First-principles data

- Ru2Rh4In5Ga (I4mm, no. 107), uniaxial strain ∥ [110]: +3%: hybrid DFT (HSE06) calculated electronic band gap 0.00 eV
- LiSePS (Pm): PET-OMAD-S (machine-learned potential) enthalpy of formation -0.61 eV atom⁻¹